Calculated properties

formula; space group; functional; result
Cu3F2Se2; P21/c, no. 14; HSE06 hybrid DFT; maximum absolute site-projected moment within Cu spheres 0.61 μ_B
Rb4CdBr6; R-3c; r2SCAN+rVV10; K0 17 GPa
ordered Sr0.25Ca0.75Al2; R3m, no. 160; r2SCAN meta-GGA; mean atomic volume 21.8 Å³ per atom
strontium manganese telluride (Sr2MnTe3); Pnma, no. 62; r2SCAN+rVV10; Mn spin moment magnitude (with SOC) 4.26 μ_B
V-Fe-Pt compound VFe2Pt8; C2/m, no. 12; r2SCAN meta-GGA; K0 235 GPa
cesium sodium neptunium chloride (Cs3Na2NpCl9); P-3m1, no. 164; r2SCAN+rVV10; electron effective mass in the ab plane 7.4 mₑ
Nb-Mn-Co compound Nb2Mn3Co; P63/mmc, no. 194; r2SCAN meta-GGA; electronic DOS at the Fermi energy 0.79 per eV per atom
ScMg3Zn8; R3m; r2SCAN meta-GGA; "unscreened plasma frequency 4.37 eV; rms band velocity at the Fermi level 5.71 ×10⁵ m/s; resistivity–mean free path product (ρλ) 16.5 ×10⁻¹⁶ Ω m²; plasma frequency along the direction where it is lowest 4.27 eV; maximum plasma frequency 4.42 eV; figure of merit ρλ along the optimal transport axis 15.6 ×10⁻¹⁶ Ω m²"